V4GaC3 in P6_3/mmc, hexagonal by DFT-r2SCAN → B0 237 GPa
Tb8Rh5C12 in C2/m, monoclinic by DFT-r2SCAN → B0 120 GPa